DFT results

Formula, Symmetry, Case, Method, Share of the lattice thermal conductivity that is tunnelling between modes at 300 K by the Boltzmann equation in a learned potential [%], Share of the heat-carrying phonons' scattering that is by four-phonon collisions at 300 K by the Boltzmann equation in a learned potential [%], Free path beyond which half of the heat is carried at 300 K by the Boltzmann equation in a learned potential [nm], Lattice thermal conductivity along a at 300 K by the Boltzmann equation in a learned potential [W/(m K)], Lattice thermal conductivity along b at 300 K by the Boltzmann equation in a learned potential [W/(m K)], Lattice thermal conductivity along c at 300 K by the Boltzmann equation in a learned potential [W/(m K)]
CsKTiMoN4, #198, temperature: 300, "Boltzmann equation in PET-MAD, on a structure that the potential relaxed and DFT didn't", 41.55, 11.8, 5.0, 1.55, 1.55, 1.55
KBaYWO6, #216, temperature: 300, "Boltzmann equation in PET-MAD, on a structure that the potential relaxed and DFT didn't", 11.94, 15.7, 9.7, 3.72, 3.72, 3.72
NaCrGe2O6, #148, temperature: 300, "Boltzmann equation in PET-OMat, on a structure that the potential relaxed and DFT didn't", 5.34, 9.4, 17.5, 10.07, 10.07, 1.31
Cu2GaAlO4, #166, temperature: 300, "Boltzmann equation in PET-MAD, on a structure that the potential relaxed and DFT didn't", 1.05, 14.0, 85.3, 27.03, 27.03, 40.45
Lu5Y5Ni4Pt4Au2Sn2Sb8, #82, temperature: 300, "Boltzmann equation in PET-MAD, on a structure that the potential relaxed and DFT didn't", 16.00, 3.0, 74.4, 1.82, 1.82, 2.05
AgCu3O2, #72, temperature: 300, "Boltzmann equation in PET-MAD, on a structure that the potential relaxed and DFT didn't", 20.22, 19.1, 2.8, 1.68, 1.60, 1.80
PdSn3O8, #65, temperature: 300, "Boltzmann equation in PET-MAD, on a structure that the potential relaxed and DFT didn't", 0.98, 7.3, 65.4, 25.95, 24.45, 42.55
PbCr2VO6, #36, temperature: 300, "Boltzmann equation in PET-OMat, on a structure that the potential relaxed and DFT didn't", 11.21, 7.9, 7.1, 5.61, 5.36, 1.18
CsSn3Sb3, #62, temperature: 300, "Boltzmann equation in PET-MAD, on a structure that the potential relaxed and DFT didn't", 6.84, 14.3, 14.8, 0.49, 1.96, 0.34
HfWRe2N6, #20, temperature: 300, "Boltzmann equation in PET-MAD, on a structure that the potential relaxed and DFT didn't", 0.78, 5.3, 54.0, 26.29, 25.61, 10.29
Li3Bi3Te2O12, Ia-3d, temperature: 300, "Boltzmann equation in PET-MAD, on a structure that the potential relaxed and DFT didn't", 52.55, 9.8, 12.5, 1.33, 1.33, 1.33
AuGaO2, #166, "temperature: 300, grain: 50", "Boltzmann equation in PET-MAD, on a structure that the potential relaxed and DFT didn't", 0.89, 11.1, 64.0, 19.16, 19.16, 30.65